Computed values

According to TASK, a Si vacancy with added 3 H near the interface of HfO2/SiO2 on Si(001) (3.0 Å into the Si from interface 1, the upper (001) face of Si against SiO2) (remark: one site in one model; shallow levels aren't counted) has a stable charge with the Fermi level at the VBM of Si of 1 e and a stable charge with the Fermi level at the CBM of Si of -1 e.